Computed values

According to r²SCAN + T-matrix and Boltzmann transport, In-site Mn in c-indium oxide (C2-symmetric In site, charge +1, 3 unpaired electrons, free-carrier scattering excluded, 1×10²⁰ defects cm⁻³) (remark: this method missed its lab check on dopants that give free carriers; leaves out scattering by the defect's spin or reorientation) has an avg. phonon-defect scattering rate (ΔM only, f = 0.5 THz) of 0.0042 ns⁻¹, an avg. phonon-defect scattering rate (ΔM only, f = 1 THz) of 0.064 ns⁻¹, an avg. phonon-defect scattering rate (ΔM only, f = 1.5 THz) of 0.32 ns⁻¹, an avg. phonon-defect scattering rate (ΔM only, f = 2 THz) of 1.0 ns⁻¹, an avg. phonon-defect scattering rate (ΔM only, f = 3 THz) of 5.5 ns⁻¹ and an avg. phonon-defect scattering rate (ΔM only, f = 4 THz) of 22 ns⁻¹.
At the PBEsol (partly with r²SCAN force constants) + T-matrix and Boltzmann transport level, Mg-site Zr in periclase (magnesium oxide) (q = +1, 1 unpaired spin, defect density 1e20 cm⁻³, without phonon-carrier scattering) (remark: the same calculation in r2SCAN missed its lab check on dopants that give free carriers; leaves out scattering by the defect's spin or reorientation; sensitive to a small gap between the defect's levels) shows an avg. phonon-defect scattering rate (ΔM only, f = 2 THz) of 1.1 ns⁻¹, an avg. phonon-defect scattering rate (ΔM only, f = 3 THz) of 10 ns⁻¹, an avg. phonon-defect scattering rate (ΔM only, f = 4 THz) of 110 ns⁻¹, an avg. phonon-defect scattering rate (ΔM only, f = 6 THz) of 95 ns⁻¹, an avg. phonon-defect scattering rate (ΔM only, f = 8 THz) of 28 ns⁻¹ and an avg. phonon-defect scattering rate (ΔM only, f = 12 THz) of 19 ns⁻¹.
At the r²SCAN + T-matrix and Boltzmann transport level, Ga-site Cr in monoclinic gallium oxide (octahedral Ga site, charge state +1, 2 unpaired electrons, no free-carrier scattering, 1×10²⁰ cm⁻³) (remark: this method missed its lab check on dopants that give free carriers; leaves out scattering by the defect's spin or reorientation; the change in the bonds probably reaches beyond the atoms calculated; the longest shear waves are probably too slow) shows an avg. phonon-defect scattering rate (ΔM only, f = 1 THz) of 0.0051 ns⁻¹.
According to PBEsol (partly with r²SCAN force constants) + T-matrix and Boltzmann transport, Zn-site Cr in wurtzite zinc oxide (q = +1, S = 3/2, without phonon–carrier scattering, n_def = 1×10²⁰ cm⁻³) (remark: the same calculation in r2SCAN missed its lab check on dopants that give free carriers; leaves out scattering by the defect's spin or reorientation; the force constants are rough; sensitive to a small gap between the defect's levels) has an avg. phonon-defect scattering rate (ΔM only, f = 1.5 THz) of 0.042 ns⁻¹, an avg. phonon-defect scattering rate (ΔM only, f = 2 THz) of 0.15 ns⁻¹, an avg. phonon-defect scattering rate (ΔM only, f = 3 THz) of 2.0 ns⁻¹ and an avg. phonon-defect scattering rate (ΔM only, f = 4 THz) of 3.9 ns⁻¹.